Relaxed structures from a DFT study of these cases:
- the reaction Zn(acnac)* + F* + Hacnac(g) → Zn(acnac)2* + HF(g) (acnac = 4-iminopent-2-en-2-olate) at a top Zn atom (originally bonded to 4 F and 1 O) on fluorinated wurtzite ZnO(10-10), with 11.9 F per nm²
- the reaction Zn(acnac)2* → Zn vacancy + Zn(acnac)2(g) (acnac = 4-iminopent-2-en-2-olate) at a top Zn atom (originally bonded to 4 F and 1 O) on fluorinated wurtzite ZnO(10-10), with 11.9 F per nm²
- the reaction Zn* + 2 F* → Zn vacancy + ZnF2(g) at a top Zn atom (originally bonded to 4 F and 1 O) on fluorinated wurtzite ZnO(10-10), with 11.9 F per nm²
- the reaction Zn* + 2 F* + 2 Hacnac(g) → Zn vacancy + Zn(acnac)2(g) + 2 HF(g) (acnac = 4-iminopent-2-en-2-olate) at a top Zn atom (originally bonded to 4 F and 1 O) on fluorinated wurtzite ZnO(10-10), with 11.9 F per nm²
- a top Zn atom (originally bonded to 4 F and 1 O) carrying 1 acnac (the surface has 1 F fewer; acnac = 4-iminopent-2-en-2-olate) on fluorinated wurtzite ZnO(10-10), with 11.9 F per nm²
- a top Zn atom (originally bonded to 4 F and 1 O) carrying 2 acnac (the surface has 2 F fewer; acnac = 4-iminopent-2-en-2-olate) on fluorinated wurtzite ZnO(10-10), with 11.9 F per nm²

They can include metastable forms and reference structures, such as a clean host or a free molecule. Learned potentials proposed many of the starting structures, and made any amorphous part.

A slab (C10F30H16N2O50Zn64), relaxed in r2SCAN+rVV10 with the first 72 atoms held:
172
Lattice="12.232 0 0 -5.4269 10.9622 0 0 0 32.5" pbc="T T F"
F 7.604 2.604 6
F 3.189 5.344 6
F -1.225 8.085 6
F 6.592 10.825 6
F 5.708 0.108 6.566
F 1.293 2.848 6.566
F 9.11 5.589 6.566
F 4.696 8.329 6.566
Zn 0.763 1.065 7.164
Zn 8.58 3.806 7.164
Zn 4.166 6.546 7.164
Zn -0.249 9.287 7.164
Zn 6.806 1.475 7.353
Zn 2.391 4.216 7.353
Zn -2.023 6.957 7.353
Zn 5.794 9.697 7.353
O 2.419 0.333 7.753
O 10.237 3.073 7.753
O 5.822 5.814 7.753
O 1.407 8.554 7.753
F 8.484 0.379 7.923
F 4.069 3.119 7.923
F -0.345 5.86 7.923
F 7.472 8.6 7.923
O 11.643 0.29 8.563
Zn 10.093 1.431 8.645
O 7.228 3.031 8.563
Zn 5.678 4.171 8.645
O 2.813 5.771 8.563
Zn 1.264 6.912 8.645
O -1.601 8.512 8.563
Zn -3.151 9.652 8.645
Zn 3.641 1.34 8.679
Zn -0.774 4.081 8.679
Zn 7.043 6.822 8.679
Zn 2.629 9.562 8.679
F 5.519 0.695 8.988
F 1.105 3.436 8.988
F 8.922 6.176 8.988
F 4.507 8.917 8.988
Zn 12.2 0.006 10.413
Zn 7.785 2.747 10.413
Zn 3.371 5.487 10.413
Zn -1.044 8.228 10.413
O 9.46 1.704 10.505
O 5.045 4.444 10.505
O 0.63 7.185 10.505
O -3.784 9.925 10.505
O 3.331 1.725 10.573
O -1.083 4.466 10.573
O 6.734 7.206 10.573
O 2.319 9.947 10.573
Zn 6.114 0.017 10.766
Zn 1.699 2.757 10.766
Zn -2.716 5.498 10.766
Zn 5.102 8.238 10.766
Zn 9.171 0.023 11.44
Zn 10.832 2.724 11.447
Zn 4.756 2.763 11.44
Zn 0.342 5.504 11.44
Zn 6.417 5.465 11.447
Zn -4.073 8.244 11.44
Zn 2.002 8.205 11.447
Zn -2.412 10.946 11.447
O 0.27 1.677 11.48
O 6.446 1.766 11.519
O 8.087 4.417 11.48
O 2.031 4.507 11.519
O -2.384 7.247 11.519
O 3.673 7.158 11.48
O -0.742 9.898 11.48
O 5.433 9.988 11.519
O 2.464 0.328 13.309
O 8.654 0.359 13.322
O 10.321 3.03 13.34
O 4.25 3.124 13.317
Zn 8.656 4.079 13.344
O -0.198 5.804 13.312
O 5.906 5.811 13.328
Zn 4.208 6.822 13.343
O 7.632 8.602 13.306
Zn -0.189 9.545 13.327
Zn 0.791 1.374 13.354
Zn 6.998 1.407 13.368
Zn 2.569 4.152 13.375
Zn -1.833 6.889 13.38
O 1.468 8.479 13.36
Zn 5.963 9.636 13.38
Zn 3.94 1.351 14.019
Zn 7.373 6.843 14.078
Zn 2.855 9.598 14.112
O 5.584 0.321 14.22
Zn -0.532 4.118 14.195
O 4.512 8.578 14.211
O 11.661 0.36 14.313
O 1.153 3.107 14.266
O 7.298 3.069 14.312
Zn 5.634 4.118 14.349
O 2.857 5.82 14.343
O 9.001 5.794 14.26
O -1.6 8.61 14.252
Zn 9.976 1.384 14.405
Zn 1.146 6.797 14.432
Zn -3.274 9.626 14.373
F 3.321 1.731 15.849
F 6.694 7.542 15.818
F 2.311 10.213 15.959
Zn 1.509 2.713 16.136
F -1.267 4.26 16.058
Zn 3.572 5.564 16.148
O 0.248 6.872 16.109
Zn 4.815 8.21 16.088
Zn -0.976 8.309 16.091
Zn 0.425 10.938 16.123
Zn 0.071 0.165 16.16
Zn 7.867 2.837 16.185
O 5.164 4.452 16.188
Zn 9.359 5.476 16.193
O -3.811 9.986 16.214
O 9.41 1.656 16.262
F -2.756 7.398 16.595
F 6.239 1.77 16.864
F 5.375 9.935 16.858
F 2.649 4.013 17.017
O 0.217 1.794 17.073
O 8.091 4.459 17.1
O 3.656 7.183 17.079
O -0.773 9.9 17.089
Zn 9.134 0.104 17.429
Zn 4.534 2.931 17.397
Zn 7.934 8.426 17.392
Zn -2.449 10.74 17.527
Zn 10.742 2.51 17.585
Zn 6.412 5.224 17.581
Zn 0.21 6.186 17.856
F 3.572 1.482 18.317
F 6.909 7.017 18.254
H 0.145 8.72 18.41
O -1.684 5.914 18.519
Zn 2.591 7.849 18.47
F 2.977 9.76 18.562
F 10.031 1.098 18.816
F 5.39 4.038 18.775
F -3.441 9.535 18.758
N 0.896 4.691 18.859
N 0.665 7.987 18.907
H 1.893 4.558 18.975
C -2.04 4.915 19.209
C -1.259 3.734 19.366
C 0.184 3.742 19.387
H 8.296 5.827 19.593
H 1.884 2.485 19.782
H 0.308 1.677 19.922
H 8.344 4.062 19.887
H 10.536 2.996 20.031
C 8.899 4.998 19.955
O 2.99 6.696 20.02
H -1.808 8.313 19.969
C 0.849 2.607 20.101
C 0.278 7.909 20.2
H -0.834 9.713 20.354
C -0.963 8.649 20.576
H 9.132 5.164 21.013
C 2.235 6.591 21.033
H 0.824 2.802 21.178
C 0.952 7.163 21.161
H -1.205 8.536 21.631
H 3.209 4.875 21.818
H 0.48 7.078 22.13
C 2.809 5.821 22.187
H 3.655 6.377 22.597
H 2.082 5.638 22.976

A slab (C10F30H16N2O50Zn64), relaxed in r2SCAN+rVV10 with the first 72 atoms held:
172
Lattice="12.232 0 0 -5.4269 10.9622 0 0 0 32.5" pbc="T T F"
F 7.604 2.604 6
F 3.189 5.344 6
F -1.225 8.085 6
F 6.592 10.825 6
F 5.708 0.108 6.566
F 1.293 2.848 6.566
F 9.11 5.589 6.566
F 4.696 8.329 6.566
Zn 0.763 1.065 7.164
Zn 8.58 3.806 7.164
Zn 4.166 6.546 7.164
Zn -0.249 9.287 7.164
Zn 6.806 1.475 7.353
Zn 2.391 4.216 7.353
Zn -2.023 6.957 7.353
Zn 5.794 9.697 7.353
O 2.419 0.333 7.753
O 10.237 3.073 7.753
O 5.822 5.814 7.753
O 1.407 8.554 7.753
F 8.484 0.379 7.923
F 4.069 3.119 7.923
F -0.345 5.86 7.923
F 7.472 8.6 7.923
O 11.643 0.29 8.563
Zn 10.093 1.431 8.645
O 7.228 3.031 8.563
Zn 5.678 4.171 8.645
O 2.813 5.771 8.563
Zn 1.264 6.912 8.645
O -1.601 8.512 8.563
Zn -3.151 9.652 8.645
Zn 3.641 1.34 8.679
Zn -0.774 4.081 8.679
Zn 7.043 6.822 8.679
Zn 2.629 9.562 8.679
F 5.519 0.695 8.988
F 1.105 3.436 8.988
F 8.922 6.176 8.988
F 4.507 8.917 8.988
Zn 12.2 0.006 10.413
Zn 7.785 2.747 10.413
Zn 3.371 5.487 10.413
Zn -1.044 8.228 10.413
O 9.46 1.704 10.505
O 5.045 4.444 10.505
O 0.63 7.185 10.505
O -3.784 9.925 10.505
O 3.331 1.725 10.573
O -1.083 4.466 10.573
O 6.734 7.206 10.573
O 2.319 9.947 10.573
Zn 6.114 0.017 10.766
Zn 1.699 2.757 10.766
Zn -2.716 5.498 10.766
Zn 5.102 8.238 10.766
Zn 9.171 0.023 11.44
Zn 10.832 2.724 11.447
Zn 4.756 2.763 11.44
Zn 0.342 5.504 11.44
Zn 6.417 5.465 11.447
Zn -4.073 8.244 11.44
Zn 2.002 8.205 11.447
Zn -2.412 10.946 11.447
O 0.27 1.677 11.48
O 6.446 1.766 11.519
O 8.087 4.417 11.48
O 2.031 4.507 11.519
O -2.384 7.247 11.519
O 3.673 7.158 11.48
O -0.742 9.898 11.48
O 5.433 9.988 11.519
O 2.467 0.33 13.308
O 8.655 0.362 13.319
O 10.324 3.034 13.339
O 4.252 3.125 13.319
Zn 8.652 4.071 13.341
O -0.192 5.806 13.318
O 5.899 5.805 13.33
Zn 4.199 6.814 13.349
O 7.631 8.601 13.308
Zn -0.182 9.545 13.323
Zn 0.796 1.377 13.352
Zn 6.999 1.412 13.368
Zn 2.572 4.155 13.378
Zn -1.829 6.887 13.375
O 1.47 8.473 13.363
Zn 5.961 9.635 13.378
Zn 3.942 1.353 14.024
Zn 7.362 6.842 14.07
Zn 2.853 9.601 14.105
O 5.587 0.322 14.214
Zn -0.525 4.116 14.196
O 8.994 5.797 14.24
O -1.601 8.611 14.242
O 4.511 8.577 14.208
O 11.665 0.359 14.305
O 1.157 3.106 14.269
O 7.295 3.071 14.317
Zn 9.982 1.385 14.399
Zn 5.626 4.118 14.368
O 2.859 5.814 14.364
Zn -3.272 9.63 14.365
Zn 1.15 6.792 14.452
F 6.69 7.531 15.826
F 3.318 1.712 15.854
F 2.324 10.22 15.953
Zn 0.075 0.171 16.148
Zn 1.519 2.715 16.142
F -1.26 4.27 16.058
O 0.279 6.886 16.14
Zn 4.795 8.213 16.081
Zn -0.945 8.318 16.062
Zn 0.441 10.947 16.117
Zn 7.872 2.819 16.189
O 5.155 4.444 16.206
Zn 9.345 5.449 16.154
Zn 3.539 5.54 16.192
O -3.806 9.987 16.212
O 9.43 1.658 16.254
F -2.727 7.372 16.592
F 6.247 1.769 16.867
F 5.396 9.93 16.854
O 0.225 1.788 17.072
F 2.641 3.987 17.056
O 8.103 4.443 17.099
O 3.708 7.159 17.11
O -0.745 9.894 17.077
Zn 7.927 8.418 17.337
Zn 9.154 0.113 17.425
Zn 4.524 2.935 17.432
Zn -2.425 10.719 17.517
Zn 10.765 2.526 17.591
Zn 6.421 5.209 17.58
Zn 0.008 6.356 17.941
F 3.608 1.441 18.32
F 7.028 6.969 18.267
Zn 2.634 7.82 18.492
H 0.248 8.82 18.458
F 3.036 9.743 18.544
N -1.779 5.997 18.718
F -3.329 9.405 18.728
F 9.978 1.156 18.821
F 5.452 4.003 18.79
O 0.85 4.842 18.832
H -2.487 6.716 18.832
N 0.726 8.056 18.949
C 0.218 3.875 19.331
C -2.09 4.89 19.333
C -1.209 3.754 19.366
H 1.996 2.701 19.497
H 8.343 3.841 19.791
H 8.197 5.609 19.905
H 0.501 1.837 19.954
C 1.024 2.792 19.977
H 10.671 2.948 20.001
H -1.633 8.741 20.037
C 8.855 4.759 20.082
O 3.078 6.76 20.081
C 0.386 8.029 20.262
H -0.473 9.941 20.553
C -0.761 8.892 20.678
H 1.181 3.07 21.025
C 2.304 6.635 21.07
H 9.069 4.685 21.152
C 1.035 7.247 21.207
H -1.039 8.732 21.717
H 3.213 4.871 21.81
C 2.84 5.816 22.209
H 0.577 7.187 22.185
H 3.698 6.333 22.645
H 2.1 5.631 22.984

A slab (C10F30H16N2O50Zn64), relaxed in r2SCAN+rVV10 with the first 72 atoms held:
172
Lattice="12.232 0 0 -5.4269 10.9622 0 0 0 32.5" pbc="T T F"
F 7.604 2.604 6
F 3.189 5.344 6
F -1.225 8.085 6
F 6.592 10.825 6
F 5.708 0.108 6.566
F 1.293 2.848 6.566
F 9.11 5.589 6.566
F 4.696 8.329 6.566
Zn 0.763 1.065 7.164
Zn 8.58 3.806 7.164
Zn 4.166 6.546 7.164
Zn -0.249 9.287 7.164
Zn 6.806 1.475 7.353
Zn 2.391 4.216 7.353
Zn -2.023 6.957 7.353
Zn 5.794 9.697 7.353
O 2.419 0.333 7.753
O 10.237 3.073 7.753
O 5.822 5.814 7.753
O 1.407 8.554 7.753
F 8.484 0.379 7.923
F 4.069 3.119 7.923
F -0.345 5.86 7.923
F 7.472 8.6 7.923
O 11.643 0.29 8.563
Zn 10.093 1.431 8.645
O 7.228 3.031 8.563
Zn 5.678 4.171 8.645
O 2.813 5.771 8.563
Zn 1.264 6.912 8.645
O -1.601 8.512 8.563
Zn -3.151 9.652 8.645
Zn 3.641 1.34 8.679
Zn -0.774 4.081 8.679
Zn 7.043 6.822 8.679
Zn 2.629 9.562 8.679
F 5.519 0.695 8.988
F 1.105 3.436 8.988
F 8.922 6.176 8.988
F 4.507 8.917 8.988
Zn 12.2 0.006 10.413
Zn 7.785 2.747 10.413
Zn 3.371 5.487 10.413
Zn -1.044 8.228 10.413
O 9.46 1.704 10.505
O 5.045 4.444 10.505
O 0.63 7.185 10.505
O -3.784 9.925 10.505
O 3.331 1.725 10.573
O -1.083 4.466 10.573
O 6.734 7.206 10.573
O 2.319 9.947 10.573
Zn 6.114 0.017 10.766
Zn 1.699 2.757 10.766
Zn -2.716 5.498 10.766
Zn 5.102 8.238 10.766
Zn 9.171 0.023 11.44
Zn 10.832 2.724 11.447
Zn 4.756 2.763 11.44
Zn 0.342 5.504 11.44
Zn 6.417 5.465 11.447
Zn -4.073 8.244 11.44
Zn 2.002 8.205 11.447
Zn -2.412 10.946 11.447
O 0.27 1.677 11.48
O 6.446 1.766 11.519
O 8.087 4.417 11.48
O 2.031 4.507 11.519
O -2.384 7.247 11.519
O 3.673 7.158 11.48
O -0.742 9.898 11.48
O 5.433 9.988 11.519
O 2.457 0.302 13.32
O 8.66 0.377 13.308
O 10.318 3.031 13.348
O 4.231 3.121 13.31
Zn 8.642 4.066 13.34
O -0.161 5.847 13.344
O 5.903 5.792 13.334
Zn 4.206 6.799 13.333
O 1.466 8.517 13.32
O 7.648 8.604 13.311
Zn 0.788 1.361 13.361
Zn 6.979 1.387 13.369
Zn 2.551 4.145 13.38
Zn -1.821 6.904 13.377
Zn -0.216 9.54 13.351
Zn 5.987 9.654 13.375
Zn 3.906 1.362 14.037
Zn 7.373 6.833 14.04
Zn 2.89 9.588 14.043
O 5.547 0.331 14.218
Zn -0.526 4.129 14.158
O 9.007 5.801 14.226
O 4.541 8.564 14.177
O 11.658 0.365 14.342
O 1.136 3.096 14.273
O 7.274 3.063 14.293
O 2.848 5.816 14.326
Zn 9.965 1.381 14.42
Zn 5.606 4.103 14.36
Zn 1.17 6.864 14.443
O -1.57 8.565 14.353
Zn -3.243 9.6 14.397
F 3.255 1.798 15.849
F 6.776 7.485 15.831
F 2.282 10.251 15.83
F -1.178 4.44 16.014
Zn 4.883 8.14 16.028
Zn 9.335 5.425 16.135
Zn 3.507 5.528 16.146
Zn 0.386 10.933 16.12
Zn 0.055 0.139 16.198
Zn 1.432 2.754 16.17
Zn 7.81 2.817 16.168
O 5.093 4.402 16.197
O 0.715 7.287 16.248
Zn -0.894 8.271 16.22
O -3.836 9.94 16.227
O 9.331 1.609 16.272
F -2.598 7.265 16.816
F 5.307 9.909 16.797
F 6.206 1.764 16.885
O 7.997 4.489 17.001
O 0.174 1.781 17.121
F 2.466 4.112 17.072
O 3.78 7.131 17.087
O -0.811 9.94 17.108
Zn 4.468 2.944 17.409
Zn 8 8.365 17.399
Zn 3.587 10.919 17.382
Zn 2.026 7.801 17.54
Zn -2.473 10.749 17.528
Zn 10.656 2.365 17.591
Zn 6.352 5.25 17.565
F 3.497 1.518 18.306
F 6.924 7.011 18.292
F 2.502 9.59 18.256
F 10.068 0.826 18.745
H 8.147 2.546 18.761
O -1.812 3.938 18.752
F 5.373 4.047 18.788
F -3.45 9.542 18.765
Zn -0.047 5.262 19.038
O 1.621 6.544 19.102
H 4.227 7.478 19.359
H 0.629 2.804 19.451
C 9.367 4.135 19.508
N -1.238 6.674 19.496
N 0.965 3.752 19.586
H -0.863 7.614 19.571
C 8.418 3 19.716
C 2.594 6.261 19.937
C -2.38 6.526 20.133
H 7.502 3.331 20.199
C 9.114 5.322 20.165
C 3.566 7.359 20.224
H 8.901 2.22 20.307
C 2.071 3.825 20.288
H 3.043 8.307 20.359
C 2.776 5.029 20.528
H 2.101 1.691 20.594
H 3.687 2.477 20.652
H 8.203 5.352 20.745
H 8.242 7.834 20.653
H -2.398 8.592 20.752
C 2.635 2.585 20.913
C -2.946 7.668 20.92
H 4.173 7.136 21.099
H 3.639 4.942 21.172
H 2.568 2.676 22
H -2.912 7.409 21.982

A slab (C10F30H16N2O50Zn64), relaxed in r2SCAN+rVV10 with the first 72 atoms held:
172
Lattice="12.232 0 0 -5.4269 10.9622 0 0 0 32.5" pbc="T T F"
F 7.604 2.604 6
F 3.189 5.344 6
F -1.225 8.085 6
F 6.592 10.825 6
F 5.708 0.108 6.566
F 1.293 2.848 6.566
F 9.11 5.589 6.566
F 4.696 8.329 6.566
Zn 0.763 1.065 7.164
Zn 8.58 3.806 7.164
Zn 4.166 6.546 7.164
Zn -0.249 9.287 7.164
Zn 6.806 1.475 7.353
Zn 2.391 4.216 7.353
Zn -2.023 6.957 7.353
Zn 5.794 9.697 7.353
O 2.419 0.333 7.753
O 10.237 3.073 7.753
O 5.822 5.814 7.753
O 1.407 8.554 7.753
F 8.484 0.379 7.923
F 4.069 3.119 7.923
F -0.345 5.86 7.923
F 7.472 8.6 7.923
O 11.643 0.29 8.563
Zn 10.093 1.431 8.645
O 7.228 3.031 8.563
Zn 5.678 4.171 8.645
O 2.813 5.771 8.563
Zn 1.264 6.912 8.645
O -1.601 8.512 8.563
Zn -3.151 9.652 8.645
Zn 3.641 1.34 8.679
Zn -0.774 4.081 8.679
Zn 7.043 6.822 8.679
Zn 2.629 9.562 8.679
F 5.519 0.695 8.988
F 1.105 3.436 8.988
F 8.922 6.176 8.988
F 4.507 8.917 8.988
Zn 12.2 0.006 10.413
Zn 7.785 2.747 10.413
Zn 3.371 5.487 10.413
Zn -1.044 8.228 10.413
O 9.46 1.704 10.505
O 5.045 4.444 10.505
O 0.63 7.185 10.505
O -3.784 9.925 10.505
O 3.331 1.725 10.573
O -1.083 4.466 10.573
O 6.734 7.206 10.573
O 2.319 9.947 10.573
Zn 6.114 0.017 10.766
Zn 1.699 2.757 10.766
Zn -2.716 5.498 10.766
Zn 5.102 8.238 10.766
Zn 9.171 0.023 11.44
Zn 10.832 2.724 11.447
Zn 4.756 2.763 11.44
Zn 0.342 5.504 11.44
Zn 6.417 5.465 11.447
Zn -4.073 8.244 11.44
Zn 2.002 8.205 11.447
Zn -2.412 10.946 11.447
O 0.27 1.677 11.48
O 6.446 1.766 11.519
O 8.087 4.417 11.48
O 2.031 4.507 11.519
O -2.384 7.247 11.519
O 3.673 7.158 11.48
O -0.742 9.898 11.48
O 5.433 9.988 11.519
O 2.469 0.291 13.319
O 8.646 0.364 13.31
O 10.308 3.024 13.338
O 4.232 3.128 13.31
Zn 8.634 4.067 13.342
O 5.901 5.812 13.329
O -0.157 5.863 13.343
Zn 4.198 6.812 13.341
O 7.672 8.601 13.315
Zn -0.213 9.53 13.347
Zn 0.802 1.35 13.354
Zn 6.972 1.384 13.366
Zn 2.564 4.17 13.379
Zn -1.833 6.898 13.381
O 1.452 8.472 13.354
Zn 6.016 9.657 13.365
Zn 3.908 1.368 14.032
Zn 2.884 9.572 14.028
Zn -0.515 4.119 14.095
Zn 7.388 6.827 14.054
O 4.554 8.586 14.144
O 5.546 0.323 14.217
O 1.147 3.097 14.229
O 9.012 5.785 14.228
O 11.666 0.366 14.34
O 7.25 3.066 14.265
O 2.828 5.841 14.337
Zn 9.971 1.369 14.399
Zn 5.602 4.128 14.357
O -1.548 8.555 14.371
Zn -3.232 9.598 14.417
Zn 1.131 6.838 14.523
F 3.227 1.749 15.84
F 6.783 7.553 15.81
F -1.088 4.56 15.938
F 2.234 10.084 15.851
Zn 4.928 8.233 16.005
Zn 1.44 2.777 16.126
Zn 7.76 2.831 16.146
Zn 0.374 10.928 16.113
Zn 0.072 0.2 16.211
O 9.303 1.651 16.228
O 5.088 4.449 16.185
Zn 9.363 5.39 16.162
Zn 3.535 5.608 16.156
Zn -0.938 8.22 16.243
O -3.829 9.988 16.235
O 0.643 7.114 16.433
F -2.705 7.295 16.681
F 5.311 9.987 16.832
F 6.177 1.765 16.851
O 7.928 4.52 16.924
F 2.548 4.095 16.988
O 3.724 7.272 16.993
O 0.114 1.884 17.056
O -0.771 9.889 17.122
Zn 9.056 0.097 17.41
Zn 4.457 2.979 17.402
Zn 7.979 8.402 17.413
Zn 10.617 2.542 17.529
Zn 2.065 8.104 17.458
Zn -2.433 10.744 17.529
Zn 6.334 5.289 17.572
Zn 0.156 5.902 18.231
F 3.549 1.507 18.292
F 6.858 7.061 18.268
F 2.513 9.823 18.308
O -1.891 4.258 18.413
F 10.088 1.04 18.738
F 5.358 4.078 18.774
F -3.438 9.555 18.761
H 0.384 3.402 18.91
H 8.088 2.947 18.972
N -1.159 7.111 19.026
N 0.82 4.3 19.086
O 1.68 7.012 19.075
H -0.805 8.061 19.113
C 9.519 4.465 19.406
H 4.316 7.723 19.417
C 8.628 3.342 19.836
C 2.608 6.569 19.884
C -2.082 6.873 19.929
C 1.797 4.203 19.953
H 1.488 2.076 20.134
C -2.794 5.659 20.093
H 9.224 2.523 20.242
C 2.639 5.275 20.347
C 3.662 7.55 20.278
H 3.125 2.625 20.526
H 3.21 8.508 20.538
C 2.066 2.875 20.597
H 7.897 3.666 20.573
H -1.903 8.877 20.714
H 8.706 5.678 20.889
C -2.425 7.947 20.923
H -3.497 8.146 20.919
H 3.433 5.025 21.036
H 4.269 7.181 21.103
H 1.809 2.932 21.658
H -2.156 7.597 21.923

A slab (C10F30H16N2O50Zn64), relaxed in r2SCAN+rVV10 with the first 72 atoms held:
172
Lattice="12.232 0 0 -5.4269 10.9622 0 0 0 32.5" pbc="T T F"
F 7.604 2.604 6
F 3.189 5.344 6
F -1.225 8.085 6
F 6.592 10.825 6
F 5.708 0.108 6.566
F 1.293 2.848 6.566
F 9.11 5.589 6.566
F 4.696 8.329 6.566
Zn 0.763 1.065 7.164
Zn 8.58 3.806 7.164
Zn 4.166 6.546 7.164
Zn -0.249 9.287 7.164
Zn 6.806 1.475 7.353
Zn 2.391 4.216 7.353
Zn -2.023 6.957 7.353
Zn 5.794 9.697 7.353
O 2.419 0.333 7.753
O 10.237 3.073 7.753
O 5.822 5.814 7.753
O 1.407 8.554 7.753
F 8.484 0.379 7.923
F 4.069 3.119 7.923
F -0.345 5.86 7.923
F 7.472 8.6 7.923
O 11.643 0.29 8.563
Zn 10.093 1.431 8.645
O 7.228 3.031 8.563
Zn 5.678 4.171 8.645
O 2.813 5.771 8.563
Zn 1.264 6.912 8.645
O -1.601 8.512 8.563
Zn -3.151 9.652 8.645
Zn 3.641 1.34 8.679
Zn -0.774 4.081 8.679
Zn 7.043 6.822 8.679
Zn 2.629 9.562 8.679
F 5.519 0.695 8.988
F 1.105 3.436 8.988
F 8.922 6.176 8.988
F 4.507 8.917 8.988
Zn 12.2 0.006 10.413
Zn 7.785 2.747 10.413
Zn 3.371 5.487 10.413
Zn -1.044 8.228 10.413
O 9.46 1.704 10.505
O 5.045 4.444 10.505
O 0.63 7.185 10.505
O -3.784 9.925 10.505
O 3.331 1.725 10.573
O -1.083 4.466 10.573
O 6.734 7.206 10.573
O 2.319 9.947 10.573
Zn 6.114 0.017 10.766
Zn 1.699 2.757 10.766
Zn -2.716 5.498 10.766
Zn 5.102 8.238 10.766
Zn 9.171 0.023 11.44
Zn 10.832 2.724 11.447
Zn 4.756 2.763 11.44
Zn 0.342 5.504 11.44
Zn 6.417 5.465 11.447
Zn -4.073 8.244 11.44
Zn 2.002 8.205 11.447
Zn -2.412 10.946 11.447
O 0.27 1.677 11.48
O 6.446 1.766 11.519
O 8.087 4.417 11.48
O 2.031 4.507 11.519
O -2.384 7.247 11.519
O 3.673 7.158 11.48
O -0.742 9.898 11.48
O 5.433 9.988 11.519
O 2.459 0.318 13.311
O 8.678 0.377 13.318
O 10.311 3.029 13.338
O 4.25 3.124 13.32
O -0.195 5.823 13.344
O 5.902 5.788 13.332
Zn 4.22 6.804 13.348
O 1.484 8.543 13.323
O 7.622 8.581 13.313
Zn -0.192 9.575 13.332
Zn 0.78 1.358 13.357
Zn 7.016 1.42 13.362
Zn 2.567 4.131 13.378
Zn 8.643 4.088 13.36
Zn -1.864 6.878 13.376
Zn 5.956 9.625 13.382
Zn 3.923 1.358 14.028
Zn 7.335 6.837 14.115
Zn 2.904 9.606 14.101
O 5.579 0.352 14.188
Zn -0.54 4.104 14.189
O -1.598 8.6 14.227
O 4.53 8.55 14.227
O 11.682 0.33 14.342
O 1.141 3.094 14.259
O 7.283 3.078 14.322
O 2.852 5.802 14.337
O 8.983 5.81 14.273
Zn 1.216 6.836 14.264
Zn 10.005 1.377 14.426
Zn 5.611 4.116 14.394
Zn -3.287 9.62 14.357
F 3.28 1.724 15.854
F 6.664 7.446 15.895
F 2.312 10.284 15.883
F -1.224 4.291 16.036
F 0.579 7.333 16.033
Zn 5.885 0.055 16.093
Zn 1.458 2.694 16.136
Zn 4.793 8.167 16.133
Zn -1.116 8.393 16.09
Zn 0.083 0.037 16.197
Zn 7.913 2.821 16.175
O 5.096 4.494 16.219
Zn 9.384 5.527 16.221
Zn 3.471 5.571 16.213
O -3.78 9.862 16.236
O 9.44 1.637 16.28
F 6.23 1.837 16.864
F 5.307 9.918 16.861
F 2.536 4.022 17.043
O -2.292 7.186 17.011
O 3.439 7.263 16.995
O -0.778 10.011 17.014
O 0.237 1.688 17.087
O 8.112 4.448 17.066
Zn 9.068 0.062 17.436
Zn 4.488 2.981 17.435
Zn -3.953 8.218 17.42
Zn -2.462 10.794 17.511
Zn 10.779 2.441 17.623
Zn 6.447 5.207 17.56
Zn 2.098 7.836 18.19
F 3.56 1.515 18.331
F 7.124 6.913 18.332
H -0.13 9.044 18.408
F 2.668 9.76 18.437
Zn -1.08 6.76 18.542
O 0.29 5.33 18.598
F 9.947 1.045 18.833
F 5.416 4.063 18.792
F -3.25 9.481 18.783
N 0.268 8.236 18.913
H 1.34 2.498 19.162
C 0.09 4.232 19.178
C -1.212 3.663 19.39
H 2.19 4.027 19.501
N -2.429 5.748 19.532
H 8.559 2.736 19.74
C 1.277 3.463 19.67
C 9.838 4.455 19.662
H 8.887 6.141 19.723
O 2.626 6.763 19.806
H -1.196 2.743 19.971
H 7.73 4.281 20.068
C 8.653 3.717 20.204
C 0.237 8.481 20.27
H -0.347 10.514 20.27
H -1.698 9.404 20.366
H 1.152 3.251 20.735
C -0.678 9.572 20.722
C 2.093 6.926 20.928
C 0.98 7.778 21.192
H 8.804 3.55 21.275
H 3.539 5.591 21.753
H -0.676 9.685 21.804
C 2.717 6.215 22.097
H 0.765 7.965 22.237
H 1.971 5.605 22.611
H 3.089 6.943 22.822
